DFT results

- In$_{4}$Al$_{2}$N$_{3}$As$_{3}$ in P3m1, No. 156: GGA-PBEsol volume 19.5 Å³ per atom
- SeF$_{6}$ in Im$\bar{3}$m, No. 229, P = 6 GPa: r²SCAN+D3(BJ) volume 12.5 Å³ per atom